Calculated properties

crystal; symmetry; functional; heat of formation [eV/atom]
MgGeP2; I-42d; r2SCAN+rVV10; -0.4
BiAsS3; Pnma; HSE06+D3; -0.3
Ga4SnSb2Se; I-42m; r2SCAN+rVV10; -0.2
FeBe3; Pm-3m; r2SCAN meta-GGA; -0.2
CaMg4Sn2; P42/mnm; r2SCAN meta-GGA; -0.3
NdCu3Ga4O12; Im-3; r2SCAN+U; -1.8
Na3Cu2FeO6; C2/m; r2SCAN+U; -1.3
Ga5As3S3; Pmm2; r2SCAN+rVV10; -0.6